Computed values

compound  method  remark  result
ZrOs2/6H-SiC (0001) interface  r2SCAN with HSE06 band edges  this method failed its lab check  Schottky barrier to the conduction band 0.83 eV; Schottky barrier to the valence band 2.08 eV
Y5Ge3 (10-10) [P63/mcm] contact to La2Hf2O7 (110) [Fd-3m]  r2SCAN+rVV10 with HSE06 band edges  this method failed a lab check: a barrier's change between two metals on one substrate  Schottky barrier to the conduction band 1.42 eV; Schottky barrier to the valence band 4.48 eV
a-B2Hf2O7 in contact with SiGe3  r2SCAN with hybrid band edges  a learned potential made the glass; this method failed its lab check  CBO (B2Hf2O7 − SiGe3) 2.792 eV; VBO (SiGe3 − B2Hf2O7) 3.714 eV
monolayer WSi2N4 on Os(0001)  r2SCAN+rVV10 with HSE06 band edges  this method failed a lab check: a barrier's change between two contacts, against spectra  Schottky barrier to the conduction band 1.616 eV; Schottky barrier to the valence band 1.078 eV
Sr-terminated orthorhombic perovskite-type SrSnO3 (010)–Sn (100) interface  r2SCAN+rVV10 with HSE06 band edges  -  Schottky barrier to the conduction band 0.25 eV
Fm-3m NdSe(100) on Ia-3 Sc2O3(100)  r2SCAN+rVV10 with HSE06 band edges  this method failed a lab check: a barrier's change between two metals on one substrate; 4f levels left out  Schottky barrier to the conduction band 0.64 eV; Schottky barrier to the valence band 5.04 eV
Cmc21 MoP2(111) on R-3m RbLaSe2(0001)  r2SCAN+rVV10 with HSE06 band edges  this method failed a lab check: a barrier's change between two metals on one substrate  Schottky barrier to the conduction band 2.72 eV; Schottky barrier to the valence band 0.15 eV
ZrO2 (100) (polar orthorhombic hafnia type)–Co (0001) interface  r2SCAN+rVV10 with HSE06 band edges  -  Schottky barrier to the conduction band 1.56 eV
NiGe on N-terminated diamond(001)  r2SCAN with HSE06 band edges  this method failed its lab check  Schottky barrier to the conduction band 2.90 eV; Schottky barrier to the valence band 2.40 eV
Hf(0001) on YF3(010) (β-YF3 structure)  r2SCAN+rVV10 with HSE06 band edges  -  Schottky barrier to the conduction band 2.94 eV
NbAu2/AlGaN2 (0001) interface  r2SCAN with HSE06 band edges  this method failed its lab check  Schottky barrier to the conduction band 0.79 eV; Schottky barrier to the valence band 3.39 eV
IrTe2/single-layer ZrS2 contact  r2SCAN+rVV10 with HSE06 band edges  this method failed a lab check: a barrier's change between two contacts, against spectra  Schottky barrier to the conduction band 0.298 eV; Schottky barrier to the valence band 1.688 eV
Ni3Si on Si(111), with segregated H  r2SCAN with HSE06 band edges  this method failed its lab check  Schottky barrier to the conduction band 0.60 eV; Schottky barrier to the valence band 0.52 eV
Nb3Ga2/GaAs (110) interface  r2SCAN with HSE06 band edges  this method failed its lab check  Schottky barrier to the conduction band 0.41 eV; Schottky barrier to the valence band 0.82 eV
LaCu2 (0001) [P6/mmm] contact to V2O5 (001) [P21/m]  r2SCAN+rVV10 with HSE06 band edges  this method failed a lab check: a barrier's change between two metals on one substrate  Schottky barrier to the conduction band 0.25 eV; Schottky barrier to the valence band 2.58 eV
AuAl2/GaN (000-1) interface  r2SCAN with HSE06 band edges  this method failed its lab check  Schottky barrier to the conduction band 0.77 eV; Schottky barrier to the valence band 2.38 eV
spinel-type ZnAl2O4 (001)–TiN (001) interface  r2SCAN+rVV10 with HSE06 band edges  -  Schottky barrier to the conduction band 1.37 eV
TiAl3 (101) [I4/mmm] contact to BaSiO3 (001) [P212121]  r2SCAN+rVV10 with HSE06 band edges  this method failed a lab check: a barrier's change between two metals on one substrate  Schottky barrier to the conduction band 0.43 eV; Schottky barrier to the valence band 6.03 eV
Nb (110) [Im-3m] contact to GeO2 (100) [P42/mnm]  r2SCAN+rVV10 with HSE06 band edges  this method failed a lab check: a barrier's change between two metals on one substrate  Schottky barrier to the conduction band -0.13 eV; Schottky barrier to the valence band 3.88 eV
YPt2 (111) [Fd-3m] contact to KNdTe2 (0001) [R-3m]  r2SCAN+rVV10 with HSE06 band edges  this method failed a lab check: a barrier's change between two metals on one substrate; 4f levels left out  Schottky barrier to the conduction band 0.12 eV; Schottky barrier to the valence band 1.47 eV
a-Ta0.7Dy0.3O2.2 in contact with 4H-SiC  r2SCAN with hybrid band edges  a learned potential made the glass; this method failed a lab check: barrier for electrons; 4f levels left out  CBO (Ta0.7Dy0.3O2.2 − 4H-SiC) 0.394 eV
HfC (100) [Fm-3m] contact to Ga2O3 (01-12) [R-3c]  r2SCAN+rVV10 with HSE06 band edges  this method failed a lab check: a barrier's change between two metals on one substrate  Schottky barrier to the conduction band 1.00 eV; Schottky barrier to the valence band 3.64 eV
B-type pentoxide-type Ta2O5 (100)–Ga (010) interface  r2SCAN+rVV10 with HSE06 band edges  -  Schottky barrier to the conduction band 0.54 eV
PtTe/Ge (001) interface  r2SCAN with HSE06 band edges  this method failed its lab check  Schottky barrier to the conduction band 0.70 eV; Schottky barrier to the valence band -0.05 eV
Nb3Te (110) [Pm-3n] contact to TiNiSn (110) [F-43m]  r2SCAN+rVV10 with HSE06 band edges  this method failed a lab check: a barrier's change between two metals on one substrate  Schottky barrier to the conduction band 0.11 eV; Schottky barrier to the valence band 0.48 eV
Ru2Si/Si (001) interface, with S segregation  r2SCAN with HSE06 band edges  this method failed its lab check  Schottky barrier to the conduction band 0.60 eV; Schottky barrier to the valence band 0.52 eV
Ga (001) [Cmce] contact to GaSe (0001) [P-6m2]  r2SCAN+rVV10 with HSE06 band edges  this method failed a lab check: a barrier's change between two metals on one substrate  Schottky barrier to the conduction band 0.51 eV; Schottky barrier to the valence band 1.27 eV
RuGa on H-terminated diamond(110)  r2SCAN with HSE06 band edges  this method failed its lab check  Schottky barrier to the conduction band 4.89 eV; Schottky barrier to the valence band 0.40 eV
Ni3Si/3C-SiC (001) interface  r2SCAN with HSE06 band edges  this method failed its lab check  Schottky barrier to the conduction band 0.54 eV; Schottky barrier to the valence band 1.68 eV
In(101) on Sr-ended SrSnO3(010) (orthorhombic perovskite structure)  r2SCAN+rVV10 with HSE06 band edges  -  Schottky barrier to the conduction band 0.21 eV
Immm Nb3B4(001) on F-43m InP(110)  r2SCAN+rVV10 with HSE06 band edges  this method failed a lab check: a barrier's change between two metals on one substrate  Schottky barrier to the conduction band 0.59 eV; Schottky barrier to the valence band 0.79 eV
a-Ti0.8Ca0.2O1.8 in contact with GaN  r2SCAN with hybrid band edges  a learned potential made the glass; this method failed a lab check: barrier for electrons  CBO (Ti0.8Ca0.2O1.8 − GaN) 0.837 eV